Task: estimate the transition-state theory with Eckart tunneling on PW6B95-D3(BJ)//ωB97X-D3(BJ) result for Sb(N(CH3)2)3 + SiH4 → Sb(N(CH3)2)2(SiH3) + HN(CH3)2 (silylation, gas phase) (remark: not checked against measurements).
Answer: log10 of the high-pressure-limit rate constant (cm³ molecule⁻¹ s⁻¹) at 100 °C -29.0, log10 of the high-pressure-limit rate constant (cm³ molecule⁻¹ s⁻¹) at 200 °C -25.5, log10 of the high-pressure-limit rate constant (cm³ molecule⁻¹ s⁻¹) at 300 °C -23.2 and log10 of the high-pressure-limit rate constant (cm³ molecule⁻¹ s⁻¹) at 400 °C -21.6

Task: estimate the LAK on r2SCAN geometries result for an In atom (bonded to 5 O; 3.52 Å from the defect) at an O vacancy holding one H (charge -1; as H on metal; the missing O was bonded to 2 In and 1 Ga; nearest metals In at 1.6 Å, In at 2.1 Å, Ga at 2.4 Å, Zn at 3.6 Å and In at 3.9 Å) in amorphous In-Ga-Zn-O (In:Ga:Zn = 10:1:1) (remark: such values missed their lab check, which had only other elements; a learned potential made the glass; it may ionize in a larger cell; metals trap two of the electrons, and in HSE06 such forms are almost never as stable as charge +1).
Answer: ¹¹⁵In NMR quadrupolar coupling parameter C_Q 283 MHz

Task: estimate the HSE06 on r2SCAN geometries result for an O atom (neighbours Zn at 1.93 Å (which has 4 O), Zn at 1.93 Å (4 O), Zn at 1.93 Å (4 O); 3.76 Å from the defect) at an O vacancy holding one H (charge +1; as H on metal; the missing O was bonded to 1 Ga and 2 Zn; nearest metals Ga at 1.7 Å, Zn at 1.9 Å, Zn at 2.1 Å, Ga at 3.2 Å and Zn at 3.2 Å) in amorphous Ga-Zn oxide (Ga:Zn = 1:5) (remark: such values missed their lab check; a learned potential made the glass).
Answer: NQCC C_Q for ¹⁷O 5.28 MHz and electric field gradient asymmetry parameter 0.63

Task: estimate the PBEsol ΔSCF on r2SCAN+rVV10 geometries result for a Si atom (in ClH2Si; bonded to 2 H and Cl, and to O of the surface) of reacted SiH2Cl2 (split into ClH3OSi (with OH from the slab, with no bond to the surface) and Cl (on Al)) on hydroxylated α-Al2O3(0001) substrate with 5.1 × 10¹⁴ terminal and 5.1 × 10¹⁴ bridging OH groups per cm² (surface coverage 0.73 nm⁻²) (remark: its lab check passed, but had no case like this; other products may be lower).
Answer: Si 2p3/2 binding energy (referenced to the vacuum level of the adsorbate-free surface, calibrated to one measured line) 107.26 eV